Formula, Space group, Functional, ΔE_f [eV/atom], experiment
lithium tungstate-I, -, DFT (r2SCAN), -2.42, "formation enthalpy = -1603.7 kJ/mol (hexagonal, 298 K)"
KInCl3, R-3, MACE-MPA-0 (machine-learned potential), -1.54, -